WAl6 (Cmcm) | r²SCAN | states at the Fermi level per eV per atom of its element (W 5d): 0.88 | states at the Fermi level per eV per atom of its element (Al 3p): 0.21
CaZrIr2 (P4/mmm) | r²SCAN | states at the Fermi level per eV per atom of its element (Ca 3d): 0.12 | states at the Fermi level per eV per atom of its element (Zr 4d): 0.20 | states at the Fermi level per eV per atom of its element (Ir 5d): 0.31